{"formula": "C₇H₆N₄Te₃", "sg": "P-1, No. 2", "xc": "rVV10", "remark": "doubtful: two programs disagree under rVV10", "orientationally averaged effective hole mass (harmonic average) [m_e]": 1.394}
{"formula": "FePt2Ni", "sg": "Pmmm", "xc": "WC", "magnetic moment per atom [μ_B/atom]": 1.0}
{"formula": "ordered Cd₀.₈Zn₀.₂S", "sg": "R3m, No. 160", "xc": "r2SCAN", "orientationally averaged effective hole mass (harmonic average) [m_e]": 0.386}
{"formula": "Cu₇Ni₅", "sg": "P3m1, No. 156", "case": "biaxially strained by -2.4% in the (0001) plane", "xc": "MEAM (force field)", "cell volume per atom [Å3/atom]": 11}